Computed values

formula, space group, case, method, remark, work function [eV]
TaMgN₂ (101), #141, 7.7-Å-thick slab, HSEsol+SOC, doubtful, 2.46
Ta4Ir, I4/m, "(100) surface, 7.1 Å film", r2SCAN meta-GGA, -, 3.77
PtLuP (112̄0), #187, 10.1-Å-thick slab, BLYP, -, 3.75
TaAlB, Cmcm, "(001) surface, 6.2 Å film", HISS, doubtful, 4.22